## SiH2I2 adsorbed at the fluorinated (10-10) face of wurtzite ZnO, 11.9 F per square nanometre, undissociated, 0.75 molecules/nm²
r2SCAN+rVV10 results
remark: the surface is metastable, as it has a lower form; at best metastable, as a reacted form is lower in r2SCAN+rVV10
nearest nonbonded approach of adsorbate I to surface Zn: 3.64 Å
largest-magnitude change in I-Si bond length on adsorption (signed): 0.015 Å
largest-magnitude change in Si-H bond length on adsorption (signed): -0.003 Å